First-principles data

Task: estimate the HSE06 result for ordered In2.5Ga0.5N2Sb [Pmm2].
Answer: computed band gap 0.00 eV

Task: estimate the PBEsol0 result for Cs4MgCdGe2 [C2/m] (on the lattice of Cs4MgCdPb2).
Answer: computed band gap 0.80 eV

Task: estimate the r2SCAN result for Zn2CaRb2S4 [C2/m].
Answer: computed band gap 2.92 eV

Task: estimate the PBEsol result for MnFe5Ni2 [P4/mmm].
Answer: computed band gap 0.00 eV